First-principles data

Li2Ge2AsP (Pm)
functional: r2SCAN+D3(BJ)
remark: doubtful: it includes the strain energy of another functional's geometry
energy of mixing from LiGeP and LiGeAs in the R3m structure: 4.103 meV/atom